Calculated properties

| compound | space group | case | theory | remark | result |
|---|---|---|---|---|---|
| Mn4HgO5 | I4/m | spins alternating (001) planes | r²SCAN | - | mean atomic volume 12 Å^3/atom |
| monoclinic Rb2AgTlF6 | No. 12 | uniaxial strain ε = +2% along [100] | HSE | - | lattice parameter a 11.32 Å; unit-cell parameter b 6.338 Å; c-axis lattice parameter 6.518 Å; volumetric mass density 5.261 g/cc; average nearest-neighbor distance ⟨d_NN⟩ 2.330 Å; shortest F–neighbor distance in the first coordination shell 2.170 Å |
| La2NiSn | Pnma | - | HSE | - | ΔH_f -0.7 eV/atom |
| orthorhombic Mn4Fe2InGa | No. 47 | - | PET-OMat-S (machine-learned potential) | - | ΔH_f 0.1 eV/atom |
| Pt2IrNiSi4 | Pm | - | BLYP | - | mean atomic volume 15 Å^3/atom |
| rhombohedral Lu6TeO12 | No. 148 | - | HLE16 | - | computed E_g^dir 3.261 eV |
| TiIr2 | I41/amd | on the lattice of TiCo2 | GGA-PBEsol | - | density of states within about 0.4 eV of the Fermi energy 0.478 states/eV per atom |
| cubic LuCu6S8 | No. 225 | - | GGA-PBEsol | without LO-TO splitting | highest Γ-point phonon frequency 332 cm-1 |
| Sn2Si4C5Ge | Pmm2 | at 10 GPa | GGA-PBEsol | - | density of states within about 0.4 eV of the Fermi energy 0.092 states/eV per atom |
| hcp Cu | P63/mmc | - | WC | - | density of states within about 0.2 eV of the Fermi energy 0.323 states/eV per atom; ⟨v_F⟩ 10.00 10⁵ m/s |
| trigonal HfPtVS6 | No. 149 | - | r2SCAN+D3(BJ) | doubtful: the average over energy may be far from the value at the Fermi level itself, and can even change the other way | density of states within about 0.4 eV of the Fermi energy 0.311 states/eV per atom |
| trigonal Mn2RuC6N6 | No. 162 | - | GGA-PBEsol | - | magnetic moment 0.0 μB/atom |